DFT results

Ba2AgAuIn (Pmmn, orthorhombic) | r²SCAN | volume per atom 31 A^3/atom
ZrCu3S4 (P-43m, cubic) | GGA-PBEsol | volume per atom 20 A^3/atom
TaMoAuAl5 (Pmm2, orthorhombic), biaxial ε∥ = -0.5%, (100) plane | GGA-PBEsol | volume per atom 15 A^3/atom
Pd4Ge (P4/nbm, tetragonal) | r²SCAN | volume per atom 16 A^3/atom